LDA run on hexagonal In3Co2Ti3 (No. 189) finished: density of states N(E) averaged over approximately E_F ± 0.2 eV = 0.594 states/eV per atom
SCAN run on tetragonal ZnRuTi2 (No. 123), -1% [001] uniaxial strain finished: density of states N(E) averaged over approximately E_F ± 0.2 eV = 0.381 states/eV per atom, average v_F = 3.289 10⁵ m/s
PBEsol run on tetragonal Ru3W (No. 123) finished: density of states N(E) averaged over approximately E_F ± 0.2 eV = 0.966 states/eV per atom, modulus of rigidity (Hill average) = 165.4 GPa, Young's modulus (Voigt–Reuss–Hill average) = 426.0 GPa, orientationally averaged unscreened plasma frequency = 7.221 eV, Drude plasma frequency for light polarized in the basal plane = 7.766 eV, Drude plasma frequency for light polarized along c = 5.986 eV
PBEsol run on cubic Al4Ni3Ru (No. 229) finished: density of states N(E) averaged over approximately E_F ± 0.2 eV = 0.496 states/eV per atom, modulus of rigidity (Hill average) = 76.70 GPa, Young's modulus (Voigt–Reuss–Hill average) = 202.2 GPa, elastic stiffness constant C11 = 229.6 GPa, elastic stiffness constant C12 = 163.2 GPa, elastic stiffness constant C44 = 133.0 GPa
r²SCAN+D3(BJ)-ATM run on tetragonal SnPd5Se2 (No. 139), (001) in-plane biaxial strain of +1.5% finished: density of states N(E) averaged over approximately E_F ± 0.2 eV = 0.476 states/eV per atom, ΔE vs. the undeformed cell = 2.360 meV/atom, mean in-plane normal stress in the tension-positive convention = 1.243 GPa
r²SCAN+SOC run on tetragonal HgPd3 (No. 139) finished: density of states N(E) averaged over approximately E_F ± 0.2 eV = 0.688 states/eV per atom, average v_F = 3.432 10⁵ m/s
TPSS run on hexagonal AlCuZr (No. 194) finished: density of states N(E) averaged over approximately E_F ± 0.2 eV = 0.818 states/eV per atom
r²SCAN+rVV10 run on tetragonal HgNiYGe2 (No. 119) finished: density of states N(E) averaged over approximately E_F ± 0.2 eV = 0.240 states/eV per atom
HSE06 run on Zr2ZnAl3 (R-3m) finished: density of states N(E) averaged over approximately E_F ± 0.2 eV = 0.364 states/eV per atom
r2SCAN run on cubic Al2Sc6CN (No. 225), -1.2% [111] uniaxial strain finished: density of states N(E) averaged over approximately E_F ± 0.2 eV = 0.314 states/eV per atom, ΔE vs. the undeformed cell = 1.721 meV/atom, stress along the uniaxial loading direction (positive for tension) = -2.628 GPa
PBEsol run on tetragonal RhLaGe3 (No. 107) finished: density of states N(E) averaged over approximately E_F ± 0.2 eV = 0.339 states/eV per atom
r2SCAN run on cubic VHf3N (No. 221), in the Hf3TiN lattice (remark: doubtful) finished: density of states N(E) averaged over approximately E_F ± 0.2 eV = 0.799 states/eV per atom, maximum local spin moment = 1.893 Bohr magnetons
rVV10 run on orthorhombic InVTa (No. 74) finished: density of states N(E) averaged over approximately E_F ± 0.2 eV = 0.846 states/eV per atom
PBEsol+SOC run on trigonal Al2LaSi2 (No. 164), +3% biaxial (0001) strain at constant perpendicular cell length finished: density of states N(E) averaged over approximately E_F ± 0.2 eV = 0.395 states/eV per atom
PBEsol run on cubic Ag5Sr (No. 216), under 0.5 GPa (remark: doubtful) finished: density of states N(E) averaged over approximately E_F ± 0.2 eV = 0.504 states/eV per atom
HSE12s run on SrCu2SiAs (I4mm), on the lattice of SrPd2SiAs finished: density of states N(E) averaged over approximately E_F ± 0.2 eV = 0.200 states/eV per atom
rMS-RPBEl run on tetragonal Ir2VTa (No. 119), in the TaCoIr2 lattice finished: density of states N(E) averaged over approximately E_F ± 0.2 eV = 0.777 states/eV per atom, average v_F = 3.604 10⁵ m/s
WC run on monoclinic Al5Ag (No. 10) finished: density of states N(E) averaged over approximately E_F ± 0.2 eV = 0.359 states/eV per atom
HISS run on WRh2Al (I4/mmm) finished: density of states N(E) averaged over approximately E_F ± 0.2 eV = 0.722 states/eV per atom, average v_F = 3.320 10⁵ m/s
r2SCAN run on tetragonal RuLu2Ca (No. 123) finished: density of states N(E) averaged over approximately E_F ± 0.2 eV = 0.579 states/eV per atom, orientationally averaged unscreened plasma frequency = 3.463 eV, Drude plasma frequency for light polarized in the basal plane = 2.959 eV, Drude plasma frequency for light polarized along c = 4.298 eV, mean ρ_0 × λ over crystal directions = 21.77 10⁻¹⁶ Ω m², in-plane ρλ product = 28.03 10⁻¹⁶ Ω m²
vdW-DF2 run on monoclinic Al3Ni (No. 12), +2% [100] uniaxial strain (remark: doubtful: it relaxed to a cell whose proportions differ from the given one's by over 8%) finished: density of states N(E) averaged over approximately E_F ± 0.2 eV = 0.458 states/eV per atom, average v_F = 6.723 10⁵ m/s, ΔE vs. the undeformed cell = 1.483 meV/atom, stress along the uniaxial loading direction (positive for tension) = 1.075 GPa
LDA (VWN) run on Y3PdCu2 (P4/mmm) finished: density of states N(E) averaged over approximately E_F ± 0.2 eV = 0.757 states/eV per atom
PBEsol run on cubic InSn3O (No. 221), +2% biaxial (001) strain at constant perpendicular cell length finished: density of states N(E) averaged over approximately E_F ± 0.2 eV = 0.389 states/eV per atom, ΔE vs. the undeformed cell = 7.891 meV/atom, mean in-plane normal stress in the tension-positive convention = 2.705 GPa
PBEsol run on linzhiite (FeSi2), +2% uniaxial deformation along [001], cell otherwise fixed finished: density of states N(E) averaged over approximately E_F ± 0.2 eV = 0.415 states/eV per atom, average v_F = 2.525 10⁵ m/s, ΔE vs. the undeformed cell = 6.871 meV/atom, stress along the uniaxial loading direction (positive for tension) = 8.907 GPa
LDA run on trigonal TiWS3Te (No. 156) finished: density of states N(E) averaged over approximately E_F ± 0.2 eV = 0.460 states/eV per atom, maximum local spin moment = 0.000 Bohr magnetons
HSE06 run on In (I4/mmm), -1.5% biaxial strain in the (100) plane finished: density of states N(E) averaged over approximately E_F ± 0.2 eV = 0.371 states/eV per atom, average v_F = 17.73 10⁵ m/s
r²SCAN+SOC run on tetragonal GaCu2Rh (No. 123), +3% uniaxial deformation along [110], cell otherwise fixed finished: density of states N(E) averaged over approximately E_F ± 0.2 eV = 0.228 states/eV per atom, average v_F = 6.622 10⁵ m/s, ΔE vs. the undeformed cell = 10.45 meV/atom, stress along the uniaxial loading direction (positive for tension) = 8.417 GPa
PBEsol run on orthorhombic Ga3AlZn4Sc2 (No. 21) finished: density of states N(E) averaged over approximately E_F ± 0.2 eV = 0.252 states/eV per atom, modulus of rigidity (Hill average) = 46.32 GPa, Young's modulus (Voigt–Reuss–Hill average) = 118.7 GPa, Hill-averaged Poisson ratio = 0.281, polycrystalline longitudinal elastic wave velocity v_l = 5.088 km s⁻¹, polycrystalline shear wave velocity = 2.808 km s⁻¹
HSE06 run on Co2FeAl (P4/mmm) finished: density of states N(E) averaged over approximately E_F ± 0.2 eV = 0.221 states/eV per atom, spin polarization around the Fermi energy = -0.61 %, modulus of rigidity (Hill average) = 115.2 GPa, Young's modulus (Voigt–Reuss–Hill average) = 273.4 GPa, elastic stiffness constant C11 = 315.2 GPa, elastic stiffness constant C12 = 26.93 GPa
r²SCAN+rVV10 run on tetragonal RuIrCaGe2 (No. 119), in the CaCoRuGe2 lattice finished: density of states N(E) averaged over approximately E_F ± 0.2 eV = 0.501 states/eV per atom
HISS+SOC run on trigonal Mo2HfC3 (No. 164) finished: density of states N(E) averaged over approximately E_F ± 0.2 eV = 0.441 states/eV per atom
HSE06 run on tetragonal AlInScZr (No. 139) finished: density of states N(E) averaged over approximately E_F ± 0.2 eV = 0.540 states/eV per atom